Computed values

When an In atom (bonded to 5 O at 2.06 to 2.30 Å) in amorphous InGaZnO4 generated with a cooling rate of 3 K/ps (defect-free, quenched sample 2) is calculated with r²SCAN (remark: such values missed their lab check, which had only other elements; a learned potential made the glass), the indium-115 quadrupolar coupling C_Q is -279 MHz and the quadrupolar asymmetry is 0.39. We ran r²SCAN+rVV10 on the reaction O-H* + SiMe3(OEt) → O-SiMe3* + EtOH (first ligand exchange) on a-SiO2 with 4.1 OH/nm² (1.45 nm² cell) (remark: one patch of a glass that a learned potential made) and found that its ZPE shift of the forward reaction barrier, from the adsorbed state is 0.03 eV, its zero-point energy correction to the transition-state energy relative to the separated reactants is 0.07 eV, its change in the pre-reaction adsorption energy on including ZPE is 0.04 eV and its ZPE(separated products) − ZPE(separated reactants) is 0.02 eV.